DFT results

crystal & space group & case & method & remark & energy released on relaxing charge state +2 from the equilibrium geometry of charge state +1 to its own [eV] & Huang–Rhys factor S for relaxation in charge state +2 from the geometry of charge state +1 \\
\hline
monoclinic HfO$_2$ & P2$_1$/c & $\mathrm{Fe_{Hf}}$ center, total magnetization (μB): 6 for q = +2, 5 for q = +1 & DD-r2SCAN & the same atoms are lower as another defect; the spin is unsure; from an extrapolated curve; such values missed their lab check & 1.15 & 35 \\